crystal & symmetry & system & theory & vacuum work function [eV] \\
\hline
Al$_2$NiRh & P4/mmm, #123 & (1 1 0) facet, 4.2-Å-thick slab & revPBE & 4.53 \\